At the HSE06-D3(BJ)//r2SCAN+rVV10 level, the reaction Ru(PhEt)(Et-chd) → Ru(PhEt)* + Et-chd (Ru(PhEt)(Et-chd) = (1-ethyl-1,4-cyclohexadiene)(ethylbenzene)ruthenium) at a full inhibitor layer of acetylacetone (enol) (bound by Hacac + NH2* → C5H7O2* + NH3; 3.4 per nm²), less one molecule per cell, on amorphous Si3N4 with 4.3 NH2 and 4.3 NH per nm² (1.16 nm² cell) (remark: not checked against measurements; its edge-sharing tetrahedra may be unusually reactive; its electronic state is in doubt; one patch of a glass that a learned potential made; the slab has a lower form) shows a reaction energy (from the separated reactants to the separated products) of 2.36 eV. According to HSE06 on r2SCAN geometries, an In atom (bonded to 5 O; 3.61 Å from the defect) at an O vacancy (charge +2; the missing O was bonded to 1 In and 2 Ga; nearest metals Ga at 2.0 Å, In at 2.1 Å, Ga at 2.3 Å, Zn at 2.7 Å and In at 3.4 Å) in amorphous phase of In-Ga-Zn-O with 3:1:1 cation stoichiometry (remark: such values missed their lab check, which had only other elements; a learned potential made the glass) has a quadrupole coupling C_Q of ¹¹⁵In of -326 MHz. At the LAK on r2SCAN geometries level, InAs:C (F-43m, N_C = 6.6×10²⁰ cm⁻³, 3.7% of As sites) (periodic array of neutral dopants, at the undoped r2SCAN+rVV10 lattice, no spin-orbit coupling) (remark: not checked against measurements) shows a band velocity relative to the undoped band's (corrected for the array's band folding, at the Fermi surface) of 0.97, a spectral weight kept by the unfolded band (at the Fermi surface) of 98 %, a share of the band on C (at the Fermi surface) of 2.3 % and a share of the band on the replaced atom before doping (at the Fermi surface) of 2.7 %. According to ωB97M-V//ωB97X-D3(BJ), the gas-phase dissociative electron attachment e⁻ + Ni(CO)3(thf) → Ni(CO)2(thf)⁻ (as loosely held pieces) + CO (thf: tetrahydrofuran) (remark: not checked against measurements; the double hybrid and the other functionals disagree) has a thermochemical threshold energy at 0 K of 0.88 eV. According to binary-encounter-Bethe (BEB) theory on Hartree-Fock orbitals with an ωB97M-V threshold, gaseous tBuSH (name: tert-butanethiol) (remark: not checked against measurements) has an electron energy at the peak of the ionization cross section of 72 eV. At the r2SCAN ΔSCF on r2SCAN+rVV10 geometries level, a C atom (bonded to 3 H and Si; C-Si 1.85 Å) of intact adsorbed SiMe2(NMe2)2 on bare α-Al2O3 (0001) substrate (coverage 0.73 per nm²) (remark: its lab check passed, but had no case like this; at best metastable, as a reacted form is lower) shows a core-level C 1s binding energy (from the vacuum level of the adsorbate-free surface, calibrated to one measured line) of 289.60 eV. At the harmonic transition-state theory on RPBE//rev-vdW-DF2 level, Si2H6* ⟶ SiH3SiH2* + H* at the Si-terminated (011) facet of IrSi (lattice constants b < a < c) (remark: it probably has a faster way to split) shows a log10 of the reaction probability per collision from the gas (300 °C) of -9.6. According to r2SCAN on HSE06 geometries, Fe on Si's site in 4H-SiC in P63mc (4H polytype, charge +2, spin 1, on the hexagonal site of Si, about C3v symmetry, nucleus: Fe with 4 C at 1.91 Å, part of the defect and with the most spin) (remark: may be spin-contaminated) has a net spin on the atom (in its Voronoi cell) of 2.311 electrons. According to LDA, perovskite SrTiO3 with 1 Ca for Ti and 1 O vacancy in 8 formula units (lowest arrangement found, stress-free, space group P1, pseudocubic axes a ≤ b ≤ c, single domain at 0 K and fixed strain) (remark: the same calculation in r2SCAN+rVV10 missed its lab check; a very soft mode makes the permittivity uncertain along one axis; the cell is polar, so this may be a frozen ferroelectric's response; omits the quantum motion that keeps real SrTiO3 non-polar) has a mean static permittivity of 98.5, a static permittivity along a of 58.6, a static permittivity along b of 133 and a static permittivity along c of 104. According to RPBE//rev-vdW-DF2, SiF2N(CH3)2* dissociation to N(CH3)2* + SiF2* on NiSi2(111)-Si has an activation barrier from the adsorbed reactant of 0.59 eV. According to rev-vdW-DF2, solid Zr(mmp)2(OtBu)2 (molecular crystal, space group P212121, 4 formula units per primitive cell, an ordered model of a disordered crystal) has a mean Zr-O bond length of 2.146 Å, a shortest intermolecular H-H contact of 2.21 Å, a shortest intermolecular C-H contact of 2.82 Å and a shortest intermolecular O-H contact of 2.65 Å. According to PBE0-D3(BJ), the gas-phase reaction InBr3(NCMe) → InBr3 + MeCN (NCMe: acetonitrile) has a In-N distance to the leaving ligand in the reactant of 2.304 Å, a total Wiberg-Mayer bond order to the leaving ligand of 0.35, a relaxed force constant of the bond that breaks of 70 N/m, a Bader charge on the leaving ligand in the reactant of 0.09 e and an electronic dissociation energy to unrelaxed fragments of 95 kJ/mol. At the r²SCAN level, a twinned bicrystal of MnP-type NiSi with boron in the interstices of its (101) twin boundary (0.99 solute atoms per nm²) (remark: not checked against measurements; a lower structure may exist) shows a segregation energy from the same sort of site in bulk NiSi (negative if bound) (most stable site) of -2.14 eV. According to r2SCAN ΔSCF, an In atom (neighbours O at 2.06, 2.12, 2.15, 2.17 and 2.23 Å; nearest metal In at 3.16 Å; 3.5 Å from the defect) at interstitial H (charge +1; as a hydroxyl; nearest metals In at 2.6 Å, In at 2.6 Å, In at 2.7 Å, In at 3.2 Å and In at 3.5 Å) in amorphous In-Ga-Zn oxide (In:Ga:Zn = 4:1:1) (remark: not checked against measurements; a learned potential made the glass; the structure isn't a minimum in HSE06; without the cell's charged background, about 0.2 eV higher per unit of positive charge) has a core-level In 3d binding-energy shift (relative to its element's mean in the defect-free film) of 0.10 eV. According to rev-vdW-DF2, AlHCl adsorbed on the Al/Ni-terminated NiAl(110) surface has a shortest bond from adsorbate Al to surface Ni of 2.33 Å, a shortest bond from adsorbate Al to surface Al of 2.81 Å, a shortest bond from adsorbate H to surface Ni of 1.55 Å, a Al-Cl bond length within the adsorbate of 2.10 Å and a Al-H bond length within the adsorbate of 1.88 Å. According to r2SCAN-D4//ωB97X-D3(BJ), the gas-phase dissociative electron attachment e⁻ + CrOF3 → CrF3⁻ + O (remark: not checked against measurements) has a thermochemical threshold energy at 0 K of 2.60 eV.